Calculated properties

GGA-PBE run on monoclinic MgV2O6 [C2/m, #12], (1 1 0) surface plane, 9.8 Å film (remark: doubtful: it includes the strain energy of another functional's geometry) finished: surface formation energy = 0.5 J m-2
GGA-PBEsol run on orthorhombic FeCoB [Ima2, #46], (0 1 0) surface plane, 5.0 Å film finished: surface formation energy = 3.6 J m-2
PET-OMAD-S+D3(BJ) (machine-learned potential) run on rhombohedral K4ZnAs2 [R-3m, #166], (11-20) surface plane, 14.2 Å film finished: surface formation energy = 0.5 J m-2
LDA (VWN) run on Ti2Ag [I4/mmm], (110) surface, 4.0 Å film (remark: doubtful: it includes the strain energy of another functional's geometry) finished: surface formation energy = 2.0 J m-2
CHGNet 0.3.0 (machine-learned potential) run on orthorhombic Ti2Pd3 [Cmcm, #63], (0 0 1) surface plane, 9.1 Å film finished: surface formation energy = 0.9 J m-2
r2SCAN+rVV10 run on monoclinic RuAs4 [P2_1/c, #14], (0 1 0) surface plane, 10.2 Å film (remark: doubtful: it includes the strain energy of another functional's geometry) finished: surface formation energy = 1.5 J m-2
SevenNet-l3i5 (machine-learned potential) run on monoclinic WTi5C6 [C2/m, #12], (1 0 0) surface plane, 19.2 Å film finished: surface formation energy = 1.8 J m-2
PW91 run on hcp Al [P6_3/mmc, #194], (10-10) surface plane, 4.9 Å film (remark: doubtful: it includes the strain energy of another functional's geometry) finished: surface formation energy = 0.7 J m-2 [expt.: Al (Fm-3m): mean surface energy = 1.12 J/m²]
GGA-PBEsol run on CrMnAlSb [P21], (001) surface, 9.9 Å film (remark: doubtful: it includes the strain energy of another functional's geometry) finished: surface formation energy = 1.3 J m-2
r²SCAN run on hexagonal Ir3Pt [P6_3/mmc, #194], (0001) surface plane, 9.0 Å film (remark: doubtful: it includes the strain energy of another functional's geometry) finished: surface formation energy = 1.9 J m-2
GGA-PBE run on monoclinic W2Mo5 [C2/m, #12], (0 0 1) surface plane, 10.3 Å film (remark: doubtful: it includes the strain energy of another functional's geometry) finished: surface formation energy = 3.3 J m-2
SevenNet-l3i5 (machine-learned potential) run on hexagonal MgFeB4 [P6/mmm, #191], (11-20) surface plane, 4.5 Å film finished: surface formation energy = 2.0 J m-2